DFT results

Compound & Space group & System & Functional & Remark & Result \\
\hline
P21/c monoclinic phase of ZrO₂ with Gd dopants at 6.25% of cation sites and charge-neutralizing O vacancies at 1.56% of sites & - & in-plane lattice fixed to the polar phase's (111) plane at +3% biaxial strain, most stable orientation of this phase, one Zr₃₀Gd₂O₆₃ special quasirandom structure & HSE06 on r2SCAN+rVV10 geometries & not checked against measurements; 4f levels left out & calculated energy band gap (counting any defect levels) 5.24 eV \\
amorphous SiO2 of low density & - & one CO molecule, at one cell's lowest site, centred 3.31 Å from the nearest atom of the undisturbed glass, closest contact C to O 3.21 Å & r2SCAN+rVV10 & not checked against measurements; the glass is a bond-switching model & solution energy E_sol (gas-phase reference, negative = bound) -0.32 eV; ΔZPE of dissolution 0.02 eV \\
HfCl₄ on the clean W-terminated WC(0001) surface & - & associative (non-dissociative) adsorption at 1.14 nm⁻² & rev-vdW-DF2 & the same calculation in r2SCAN+rVV10 missed its lab check; partly dissociated, with a bond stretched by over 18%; at best metastable, as a reacted form is lower in r2SCAN+rVV10 & adsorption energy (negative if bound) -2.44 eV \\
bare α-Al2O3(0001) & - & O atom (in C3H5O2; bonded to C, and to Al of the surface) of reacted EtCOOH (split into C3H5O2 (on Al) and H (on O)), coverage 0.73 per nm² & r2SCAN ΔSCF on r2SCAN+rVV10 geometries & other products may be lower & O 1s binding energy (referenced to the vacuum level of the adsorbate-free surface, calibrated to one measured line) 537.49 eV; ΔBE(O 1s) vs. the substrate peak 2.15 eV; initial-state contribution to the O 1s core-level shift relative to the substrate peak 1.39 eV; core-hole screening contribution to the O 1s BE shift relative to the substrate signal 0.76 eV \\
fcc Ir(100) with one adsorbed F atom per cell & - & 118 Å² surface cell & r2SCAN & - & average interfacial Ir-F bond length (added atoms to substrate) 2.11 Å \\
a-Ga-Zn-O (cation ratio Ga:Zn = 1:5) & - & O vacancy holding one H (charge 0; as H on metal; the missing O was bonded to 1 Ga and 3 Zn; nearest metals Ga at 1.7 Å, Zn at 2.2 Å, Zn at 2.3 Å, Zn at 2.7 Å and Zn at 3.3 Å) & LAK on r2SCAN geometries & not checked against measurements; a learned potential made the glass; it may ionize in a larger cell; this form is never the stable one in HSE06 & RMS field spread σ_B of the whole In, Ga and H EPR hyperfine pattern about its center of gravity 71.7 mT; rms width of the whole ESR spectrum from In, Ga and H hyperfine coupling with the dominant nucleus omitted 2.0 mT; effective fraction of the ~150-atom cell over which the spin is delocalised (participation ratio) 0.046 \\
substitutional nitrogen impurity (N_O) in an amorphous oxide of In and Zn in the atomic ratio 5:1 & - & O site originally coordinated by three In at 2.06, 2.13 and 2.24 Å, Fermi level at the CBM, relative to ½N₂ and ½O₂ & r2SCAN & a learned potential made the glass; not checked against measurements, and a related check on crystals missed; a single hole may be bound too weakly; one site in one model & energy required to form the defect in charge state 0 4.38 eV \\
native-oxide model for ruthenium consisting of a disordered RuO₂ layer on Ru(0001) with 3.8 OH per square nanometre & - & reaction WF6 → WF5* + F* (with further changes of bonds), 1.57 nm² supercell, gas pressure 10 Pa & transition-state theory on rev-vdW-DF2//r2SCAN+rVV10 & this method missed its lab check on sticking probabilities; its electronic state is in doubt; one patch of a glass that a learned potential made; other bonds change too & base-10 logarithm of the reverse rate coefficient in s⁻¹ at 250 °C 2.4 \\
hexagonal silicon carbide & P6₃mc & B substituting for Si at the 30° Si-core basal Shockley partial, 4H polytype, Burgers vector 1/3⟨1-100⟩, line along ⟨11-20⟩, glide plane (0001), core structure: glide set, with its core atoms paired along the line, one defect per 12.3 Å of line & r2SCAN & this method missed its lab check in Si & binding energy to the dislocation (positive = attractive) for a mid-gap Fermi level, charge state +1 at the core and -1 in the bulk 1.05 eV; defect–dislocation binding energy for q = 0, positive for attraction 2.12 eV; defect–dislocation binding energy for q = -1, positive for attraction 0.72 eV \\
a-InGaZnO₄ & - & In atom (bonded to 6 O; 3.68 Å from the defect) at an O vacancy holding two H (charge +2; as one H on metal and a hydroxyl; the missing O was bonded to 2 Ga and 1 Zn; nearest metals Ga at 2.0 Å, Zn at 2.1 Å, Ga at 2.5 Å, Ga at 3.1 Å and In at 3.4 Å) & r2SCAN & not checked against measurements; a learned potential made the glass; without the cell's charged background, about 0.2 eV higher per unit of positive charge; with the core hole its sign may differ & initial-state contribution to the In 1s binding energy shift from the average over In atoms in the defect-free film -0.16 eV; initial-state ΔBE(In 1s) vs. the same atom without the defect 0.02 eV \\
P21/c ZrO₂ with 3.12% of the cations replaced by Ba and 6.25% by Ta & - & zero pressure, one Zr₂₉Ta₂BaO₆₄ SQS & r2SCAN+rVV10 & - & mean BEC of Ta 6.30 e; mean BEC of Zr 5.33 e; mean BEC of Ba 2.88 e; mean BEC of O -2.65 e \\
reaction Ru(PhEt)(chd)* → Ru(cyclo[CH2CHCHCHCHCH])(PhEt)* + H* on Ru(0001) & - & PhEt: ethylbenzene, chd: 1,3-cyclohexadiene & r2SCAN+rVV10//rev-vdW-DF2 & this method puts whole depositions too far uphill & ΔE of reaction with adsorbates at infinite separation -2.50 eV \\
trigonal lithium niobate & - & Ru substituting for Nb & HSE06 & less sure for a partly filled d or f shell; the host's gap is unsure & (+3/+2) CTL above the VBM 0.82 eV; (+3/+2) CTL below the CBM 4.41 eV; (+2/+1) CTL above the VBM 1.16 eV; (+2/+1) CTL below the CBM 4.07 eV; (+1/0) CTL above the VBM 1.48 eV; (+1/0) CTL below the CBM 3.75 eV \\
aqueous Ge-H bond oxidation with AcOOH as the oxidant in the GeH(SiH₃)₂-H cluster used to model SiGe & - & one-step oxidation, [etchant] = 1 M, 3 extra explicit H2O & ωB97M-V/C-PCM//B3LYP-D4 & this method missed its lab check & complexation free energy at 25 °C (reactant complex minus separated reactants) 37.5 kJ mol⁻¹; free energy of the product complex with respect to the isolated reactants at 25 °C -323.8 kJ mol⁻¹ \\
an O vacancy with added H and F near the interface of amorphous Al2O3 on amorphous InGaZnO4 & - & 0.6 Å into the amorphous Al2O3 from interface 1 & HSE06 & one site in one model; shallow levels aren't counted & charge state stable throughout the band gap of amorphous InGaZnO₄ 2 e \\
rhombohedral InGaZnO₄ (R3m) with Ce substituting for 11.1% of the Ga (1.4×10²¹ dopants per cm³) & - & ordered uncharged dopants in a crystal with separate gallium and zinc layers, r2SCAN-optimized lattice of the undoped material, spin-orbit effects ignored & TASK on r2SCAN geometries & the same calculation in HSE06 missed its lab check; the band is ill-defined, so it's taken as rigid; dopant states pin the Fermi level, so the carrier count is an estimate & ε_F − ε_v 3.230 eV; energy upshift ΔE of the fundamental absorption edge 0.566 eV \\
H₂O uptake by the [WO₃(H₃SiO₄)]⁻ anion in aqueous solution yielding the [WO₃(H₂SiO₄)(H₂O)]²⁻ dianion and H⁺ & - & ligand, in any protonation state: silicate & ωB97M-V/SMD//B3LYP-D4 with 12 explicit outer waters & this method missed its lab check; the method's mean absolute error on like measurements is 1.6 log units & negative base-10 logarithm of the acid dissociation constant at 25 °C 13.4; ΔG° of reaction at 25 °C 76.5 kJ mol⁻¹ \\
diffusion of the Al vacancy along the Σ5 (310)[001] symmetric tilt grain boundary in CsCl-type RhAl & - & - & r2SCAN & not checked against measurements & segregation energy referenced to the identical defect in bulk RhAl (negative values favor segregation) -0.17 eV \\
perovskite-phase SrHfO₃ with Ba occupying 4 of the Sr sites in 8 formula units & - & one quasi-random cell, stress-free, space group Pmm2 & r2SCAN+rVV10 & not checked against measurements & O contribution to the valence band maximum 0.97; normalized projection of the CBM onto Hf atoms 0.85; normalized projection of the CBM onto O atoms 0.06; normalized projection of the CBM onto Sr atoms 0.05 \\
adsorbed Cu5 cluster on the basal plane of monolayer 1T-SnS₂ & - & most stable flat-lying geometry & r2SCAN+rVV10 & the flat form may be barely stable, or a saddle; the flat form isn't level & shortest intracluster Cu–Cu distance 2.30 Å; d_min to surface S 2.15 Å; Q_Bader of the cluster 1.37 e; sum of the Hirshfeld spin moments of the cluster atoms 0.0 μ_B; cluster–support adhesion energy, E_adh (gas-phase cluster fixed in the adsorbed geometry as reference, positive for binding) 5.42 eV \\
loss of F⁻ from WF₃Cl₃ on gas-phase electron attachment to leave neutral WF₂Cl₃ & - & - & B2GP-PLYP-D3(BJ)//ωB97X-D3(BJ) & not checked against measurements & E_th (thermochemical, 0 K) 0.81 eV \\
one Sb atom on free-standing monolayer 1T-TiS2 with one S vacancy in the upper face & - & - & HSE06+rVV10 on r2SCAN+rVV10 geometries & not checked against measurements & top-to-bottom penetration barrier (E_b) from the as-landed adsorbed state 2.98 eV; energy barrier for penetration through the sheet from below, measured from the landing site 2.26 eV \\
gallium nitride & - & F substituting for N, charge +1, spin 1/2, about Cs symmetry, nucleus: Ga with 3 N at 1.95 Å, with the most spin & PBEsol on HSE06 geometries & this charge is never the stable one & ⁶⁹Ga quadrupole coupling constant 38.4 MHz; Voronoi spin population of the atom 0.297 electrons \\
bare W(110) versus amorphous Si₃N₄ with 4.3 NH₂ and 4.3 NH per nm² & - & initial uptake of methoxo(methyl)bis(methylcyclopentadienyl)hafnium after the inhibitor (dimethylamino)trimethylsilane (100 Pa; a full layer wherever it stays), gas-phase precursor at a pressure of 10 Pa & transition-state theory on optB88-vdW//r2SCAN+rVV10 (no better than guessing on published processes) & r2SCAN+rVV10 missed its lab check on sticking probabilities; first steps on ideal surfaces, not a film's selectivity; one patch of a glass that a learned potential made; the slab has a lower form; this approach missed its lab check on selectivity; uptake on W(110) is rough & lg of the substrate-to-substrate uptake rate ratio, W(110) divided by Si₃N₄, T = 150 °C -4.5; lg of the substrate-to-substrate uptake rate ratio, W(110) divided by Si₃N₄, T = 250 °C -3.5; lg of the substrate-to-substrate uptake rate ratio, W(110) divided by Si₃N₄, T = 350 °C -2.8 \\
amorphous In-Ga-Zn oxide (In:Ga:Zn = 2:1:1) & - & O atom (bonded to 3 In and 1 Ga; 3.81 Å from the defect) at an O vacancy (charge +2; the missing O was bonded to 3 In and 1 Zn; nearest metals In at 2.2 Å, In at 2.2 Å, In at 2.4 Å, Zn at 2.9 Å and In at 3.6 Å) & r2SCAN & not checked against measurements; a learned potential made the glass; includes a lasting rearrangement of the glass; without the cell's charged background, about 0.2 eV higher per unit of positive charge; with the core hole its sign may differ & initial-state contribution to the O 1s binding energy shift from the average over O atoms in the defect-free film 0.41 eV; initial-state ΔBE(O 1s) vs. the same atom without the defect -0.09 eV \\
beta-Si3N4 & P63/m & C on N's site next to a vacancy of N, charge +1, spin 1/2, on the N site with 3 Si at a mean 1.74 Å and the N site with 3 Si at a mean 1.74 Å, about C1 symmetry, nucleus: N with 3 Si at 1.73 to 1.75 Å, 3.09 Å from the atom with the most spin & HSE06 & this charge is never the stable one & smallest-magnitude principal value of the ¹⁴N hyperfine tensor 1.58 MHz; nitrogen-14 hyperfine interaction tensor eigenvalue with the middle absolute value 1.60 MHz; ¹⁴N HFC tensor principal value of greatest magnitude 5.87 MHz; core-polarization contribution to the ¹⁴N isotropic hyperfine coupling constant -1.26 MHz \\
CF₃COOH on amorphous HfO₂ with 6.7 OH/nm² & - & coverage 0.84 per nm², reacted: split into C2O2F3 (on Hf) and H (on O), 1 O-H bond opened & ωB97M-V//r2SCAN+rVV10 & not checked against measurements; one small patch, and a learned potential made the glass; other products may be lower & energy of reactive adsorption from the gas phase, negative for exothermic adsorption -1.76 eV \\
isolated neutral Pd–Te diatomic system & - & lowest-energy state found, classical scattering from the repulsive branch, as a function of c.m. collision energy & scalar-relativistic ωB97M-V & not checked against measurements & σ_m at 100 eV 5.35 Å²; σ_m at 300 eV 3.53 Å²; σ_m at 1000 eV 1.98 Å²; σ_m at 3000 eV 1.08 Å² \\
gas-phase dissociative electron attachment e⁻ + AsPhCl2 → AsCl2⁻ + Ph & - & - & r2SCAN-D4//ωB97X-D3(BJ) & not checked against measurements; a ground state's spin is unsure & E_th (thermochemical, 0 K) 1.24 eV \\
a-In-Zn-O (cation ratio In:Zn = 1:2) & - & Zn atom (bonded to 4 O; 3.39 Å from the defect) at an O vacancy holding one H (charge -1; as H on metal; the missing O was bonded to 2 In and 2 Zn; nearest metals Zn at 1.9 Å, Zn at 2.0 Å, In at 2.2 Å, In at 2.4 Å and Zn at 3.3 Å) & LAK on r2SCAN geometries & such values missed their lab check; a learned potential made the glass; it may ionize in a larger cell; metals trap two of the electrons, and in HSE06 such forms are almost never as stable as charge +1 & ⁶⁷Zn NMR quadrupolar coupling parameter C_Q 31.3 MHz \\
the reaction P2* → 2 P* on Al-terminated Al3Ta(110) & - & - & r2SCAN+rVV10//rev-vdW-DF2 & the same calculation in rev-vdW-DF2 missed its lab check; the barrier may be too low, as DFT didn't follow the whole path & activation energy from the adsorbed reactant 1.36 eV \\
tetragonal (P42/nmc) Hf0.5Zr0.5O2 with uncompensated vacancies on 1.56% of the O sites & - & clamped to the polar phase's (111) plane at +2% biaxial strain, in its own lowest orientation, one quasi-random Hf16Zr16O63 cell & r2SCAN & the same calculation in r2SCAN+rVV10 missed its lab check; the tetragonal cell is distorted, and is tetragonal only on average & orientationally averaged static dielectric constant, clamped cell 40.1; static relative permittivity perpendicular to the film plane, strain held fixed, 4-fold axis inclined about 55° to the normal 30.2; smallest eigenvalue of the static ε_r tensor at zero strain change 17.5; second-largest principal static permittivity at constant strain 37.8; largest principal static relative permittivity ε^S 65.1 \\